{"compound": "Ga2AlSb3", "space_group": "P3m1", "system": "(11-20) surface, 4.4 Å film", "method": "PW91", "electron affinity [eV]": 3.6}
{"compound": "CuPt-ordered In2AsSb", "space_group": "R3m", "system": "(11-20) surface, 6.7 Å film", "method": "WC", "electron affinity [eV]": 4.4}
{"compound": "Bi₂O₂ClBr", "space_group": "P2₁/m", "system": "two-dimensional structure, 1 layer thick", "method": "PBEsol+D3(BJ)", "electron affinity [eV]": 4.8}
{"compound": "GeSiO₄(100) surface", "space_group": "Pmn2₁", "system": "5.6 Å slab", "method": "DFT (LDA)", "electron affinity [eV]": 5.6}
{"compound": "Bi₄S₃Se₃", "space_group": "C2/m", "system": "two-dimensional structure, 2L", "method": "PBE0@PBE", "electron affinity [eV]": 4.8}
{"compound": "CsCl-type CsH(110) surface", "system": "8.2 Å slab", "method": "DFT (PBEsol)", "electron affinity [eV]": 0.7}
{"compound": "M'-YTaO₄(010) surface", "space_group": "P2/c", "system": "16.3 Å slab", "method": "DFT (PBEsol)", "electron affinity [eV]": 3.6}
{"compound": "In₅PAs₄(11-20) surface", "space_group": "R3m", "system": "6.4 Å slab", "method": "DFT (r2SCAN)", "electron affinity [eV]": 4.4}
{"compound": "PtS₂", "space_group": "P-3m1", "system": "two-dimensional structure, 1 layer thick", "method": "DFT (LDA)", "electron affinity [eV]": 4.5}
{"compound": "K₂Pb₂Si₂O₇(10-10) surface", "space_group": "P-3", "system": "5.0 Å slab", "method": "DFT (PBE)", "electron affinity [eV]": 1.5}
{"compound": "CdZnTe₂(11-20) surface", "space_group": "R3m", "system": "4.4 Å slab", "method": "DFT (PBE)", "electron affinity [eV]": 2.8}
{"compound": "CdHgTe₂(11-20) surface", "space_group": "P3m1", "system": "9.2 Å slab", "method": "DFT (r2SCAN)", "electron affinity [eV]": 4.0}
{"compound": "Bi4S3Te3", "space_group": "C2/m", "system": "sheet, 1 layer", "method": "PBE+D3", "electron affinity [eV]": 5.0}
{"compound": "C2/c FeSiO₃ clinopyroxene(001) surface", "system": "9.9 Å slab", "method": "DFT (PBE)", "electron affinity [eV]": 4.7}
{"compound": "In₃Ga₂P₄As(010) surface", "space_group": "Imm2", "system": "6.1 Å slab", "method": "DFT (PBEsol)", "electron affinity [eV]": 4.9}
{"compound": "4H-SnS₂", "system": "two-dimensional structure, 2L", "method": "DFT (LDA)", "electron affinity [eV]": 5.6, "experiment": "SnS2 (P-3m1): electron affinity = 4.16 eV (single crystal, 300 K, slight surface contamination, possible band bending, XPS and IPES)"}